Computed values

| formula | system | method | remark | result |
|---|---|---|---|---|
| splitting of surface-bound WOF4 into adsorbed WOF3 and one fluorine adatom on the silicon-terminated (112) face of tetragonal WSi2 precovered with 5.6 iodine atoms per square nanometer | surface cell area 1.24 nm² | optB88-vdW//rev-vdW-DF2 | the same calculation in rev-vdW-DF2 missed its lab check on clean surfaces' barriers; the layer has a lower arrangement that the search missed; the surface itself rearranges; the layer rearranges into a higher form than its reference, and a lower one may exist; may include a further rebuilding of the surface | transition-state energy relative to the gas-phase reactant 0.49 eV |
| reaction Ru(C6H6)(chd)* → Ru(C6H6)* + chd* on Ru(0001) precovered with 7.5 CO per nm² | 1.59 nm² cell, chd: 1,3-cyclohexadiene | RPBE//rev-vdW-DF2 | the barrier may be too high, as the path starts above the reactants' lowest state; the path may rise further; any barrier to entering the layer is left out; only an estimate, as no saddle converged | transition-state energy relative to the gas-phase reactant 4.13 eV |
| SiHCl3* → SiCl3* + H* step on a NiSi(111) slab with Ni/Si termination and 1.3 iPr-amd per nm² already adsorbed | 1.54 nm² cell, iPr-amd: N,N'-diisopropylacetamidinate | RPBE//rev-vdW-DF2 | the layer rearranges into a higher form than its reference, and a lower one may exist | transition-state energy relative to the gas-phase reactant 1.42 eV |
| reaction Ir(MeCp)(cod)* → Ir(cod)* + (MeCp)* on Ir(211) precovered with 7.7 O per nm² | 1.82 nm² cell, cod: 1,5-cyclooctadiene | RPBE//rev-vdW-DF2 | - | transition-state energy relative to the gas-phase reactant 1.79 eV |
| decomposition of surface-bound H2O2 to surface-bound OOH and H on Mo(110) with 10.7 coadsorbed O atoms per nm² | surface cell area 1.12 nm² | r2SCAN+rVV10//rev-vdW-DF2 | the same calculation in rev-vdW-DF2 missed its lab check on clean surfaces' barriers; the layer has a lower arrangement that the search missed; any barrier to entering the layer is left out; only an estimate, as no saddle converged | transition-state energy relative to the gas-phase reactant -0.11 eV |
| the reaction HCOOH* → CHOH* + O* on Rh(211) precovered with 1.7 (Cp) per nm² | 1.78 nm² cell | rev-vdW-DF2 | this method missed its lab check on clean surfaces' barriers; the barrier may be too high, as the path starts above the reactants' lowest state; the search may have missed a lower arrangement of the layer; any barrier to entering the layer is left out | transition-state energy relative to the gas-phase reactant 0.14 eV |
| CoH(PF3)4* → CoH(PF3)3* + PF3* on Si-terminated CoSi2(111) with 2.7 N(CH3)2 nm⁻² preadsorbed | surface cell area 1.49 nm² | RPBE//rev-vdW-DF2 | - | transition-state energy relative to the gas-phase reactant 2.43 eV; transition-state destabilisation relative to the clean surface, both energies referenced to the gas (positive = less stable) 0.36 eV |
| loss of one H atom from adsorbed CH3CH2CH2CH3 to the Al/Ru-terminated RuAl(110) surface, leaving CH3CH2CH2CH2* and H* | - | RPBE//rev-vdW-DF2 | - | transition-state energy relative to the gas-phase reactant 0.99 eV |
| reaction AlH(CH3)2* → AlH(CH3)* + CH3* on Al-terminated γ-TiAl(110) precovered with 10.2 CH3 per nm² | surface cell area 1.37 nm² | rev-vdW-DF2 | this method missed its lab check on clean surfaces' barriers; the layer has a lower arrangement that the search missed; the surface itself rearranges; the layer rearranges into a higher form than its reference, and a lower one may exist; may include a further rebuilding of the surface | transition-state energy relative to the gas-phase reactant 2.45 eV |
| splitting of surface-bound SiH2I2 into adsorbed SiH2I and one iodine adatom on the silicon-terminated (112) face of tetragonal MoSi2 precovered with 14.5 fluorine atoms per square nanometer | surface cell area 1.24 nm² | rev-vdW-DF2 | this method missed its lab check on clean surfaces' barriers; the layer has a lower arrangement that the search missed; the surface itself rearranges; the layer rearranges into a higher form than its reference, and a lower one may exist; may include a further rebuilding of the surface; only an estimate, as no saddle converged | transition-state energy relative to the gas-phase reactant 4.25 eV; transition-state destabilisation relative to the clean surface, both energies referenced to the gas (positive = less stable) 4.70 eV |
| reaction AlI3* → AlI2* + I* on Al-terminated θ-CuAl2(001) precovered with 15.7 Al per nm² | surface cell area 1.46 nm² | optB88-vdW//rev-vdW-DF2 | the same calculation in rev-vdW-DF2 missed its lab check on clean surfaces' barriers | transition-state energy relative to the gas-phase reactant -1.86 eV |
| HCl* → Cl* + H* on Mo3Si(110), Si termination, O precoverage 11.8 nm⁻² | surface cell area 1.35 nm² | RPBE//rev-vdW-DF2 | the layer has a lower arrangement that the search missed; the surface itself rearranges | transition-state energy relative to the gas-phase reactant 0.74 eV |